First-principles data

We ran DFT-PBEsol on Y6Sb5S (C2/m, No. 12) and found that its volume is 27 Å3/atom.